DFT results

Within PET-OMat-S+D3(BJ) (machine-learned potential), a neutral P vacancy (site 2 of 2) in In5P3Sb2 in C2 (40-atom cell, from the pure elements) is found to have a defect formation energy of 1.64 eV.

Within N12, neutral gallium on the iron site (Ga_Fe) (next to 4 Ga and 8 Ni) in Fe3Ni4Ga in I4/mmm, No. 139 (32-atom supercell, referenced to the pure elements) (remark: doubtful: it includes the strain energy of another functional's geometry) is found to have a defect formation energy of -0.74 eV.

Within MS0, a neutral tellurium vacancy (V_Te) in Hf3S2SeTe3 in P31m, No. 157 (27-atom supercell, referenced to the pure elements) (remark: doubtful: it includes the strain energy of another functional's geometry) is found to have a defect formation energy of 2.45 eV.

Within r²SCAN, a neutral hafnium vacancy (V_Hf) (site 2 of 2) in Hf2Nb2TiC5 in R3m, No. 160 (40-atom supercell, referenced to the pure elements) is found to have a defect formation energy of 6.71 eV.

Within HSE06, a neutral H interstitial in Zr2Ta2WC5 in C2/m (30-atom cell, from the pure elements) (remark: doubtful: it includes the strain energy of another functional's geometry) is found to have a defect formation energy of 1.54 eV.

A neutral antimony vacancy (V_Sb) in K3Ag3Sb2 in R-3m, No. 166 (32-atom supercell, referenced to the pure elements) was studied in PET-OMat-S (machine-learned potential), where its defect formation energy equals 1.75 eV.

Within GGA-PBEsol, a neutral yttrium vacancy (V_Y) in Mg3Y3PtCuZn in P3, No. 143 (27-atom supercell, referenced to the pure elements) is found to have a defect formation energy of 2.79 eV.

Within r²SCAN, neutral aluminum on the gold site (Al_Au) in Zr3Au2Al in I41/amd, No. 141 (48-atom supercell, referenced to the pure elements) is found to have a defect formation energy of -0.11 eV.

Within BEEF-vdW, a neutral In vacancy (next to 3 As and 1 Sb) in InAlAsSb in Cm (32-atom cell, from the pure elements) (remark: doubtful: it includes the strain energy of another functional's geometry) is found to have a defect formation energy of 2.14 eV.

Within r²SCAN, a neutral indium vacancy (V_In) (4-fold site) in BaAuIn3 in I4mm, No. 107 (25-atom supercell, referenced to the pure elements) is found to have a defect formation energy of 1.22 eV.

A neutral molybdenum vacancy (V_Mo) in MgMoO4 in Cmcm, No. 63 (36-atom supercell, referenced to the pure elements) was studied in r²SCAN-L (remark: doubtful: it includes the strain energy of another functional's geometry), where its defect formation energy equals 11.96 eV.

Within mBEEF, a neutral titanium vacancy (V_Ti) in ScZrTi2P2 in I4mm, No. 107 (30-atom supercell, referenced to the pure elements) (remark: doubtful: it includes the strain energy of another functional's geometry) is found to have a defect formation energy of 1.25 eV.

Within HSE06, a neutral P vacancy (next to 4 Al) in InAlPSb in R3m (32-atom cell, from the pure elements) (remark: doubtful: it includes the strain energy of another functional's geometry) is found to have a defect formation energy of 3.91 eV.

Neutral gallium on the yttrium site (Ga_Y) in Mg3Y3Cu2Ga in P31m, No. 157 (27-atom supercell, referenced to the pure elements) was studied in r²SCAN, where its defect formation energy equals 1.21 eV.

Neutral niobium on the tungsten site (Nb_W) in Ta3NbW2Ru2 in Pmm2, No. 25 (32-atom supercell, referenced to the pure elements) was studied in HSE06 (remark: doubtful: it includes the strain energy of another functional's geometry), where its defect formation energy equals 0.15 eV.

Within HSE06, a neutral Pd vacancy (next to 4 Mg, 6 Pd and 4 Sc) in Mg2ScPd3 in P4/mmm (24-atom cell, from the pure elements) (remark: doubtful: it includes the strain energy of another functional's geometry) is found to have a defect formation energy of 2.29 eV.